Q: What does r²SCAN give for ordered TaNbMo₀.₅W₀.₅P₃ (space group Amm2)?
A: The mean distance from W to its 6 nearest neighbours is 2.475 Å.

Q: What does PBEsol give for monoclinic Hf$_2$MoWO$_{10}$ (space group Cm)?
A: The mean distance from W to its 6 nearest neighbours is 1.923 Å and the mean distance from Mo to its 6 nearest neighbours is 1.916 Å.

Task: estimate the r2SCAN+D3(BJ) result for monoclinic NbWS$_2$Se$_2$ (space group Pm).
Answer: mean distance from W to its 6 nearest neighbours 2.479 Å

Q: What does LDA give for monoclinic Hf$_3$W$_3$Mo$_2$N$_8$ (space group Pm)?
A: The mean distance from W to its 6 nearest neighbours is 2.180 Å and the mean distance from Hf to its 6 nearest neighbours is 2.208 Å.